Simulation summary

Interstitial Cu in 3C-SiC in F-43m was studied in HSE06 + a hydrogenic model with r²SCAN's band mass (remark: a lower state may be missing; less sure for a partly filled d or f shell; this method missed its lab check), where its charge-state transition level (1+/0) referenced to the VBM equals 2.19 eV and its donor ionization energy (1+/0) equals 0.04 eV.